compound	space group	system	theory	remark	maximum zone-center phonon frequency (no LO-TO splitting) [cm^-1]	measured
trigonal selenium	P3₂21, trigonal	+1.6% biaxial strain in the (10-10) plane	PBEsol+D3(BJ)	without LO-TO splitting	189	unstrained Se (trigonal, P3121): highest zone-centre phonon = 237 cm⁻¹ (A1 Raman)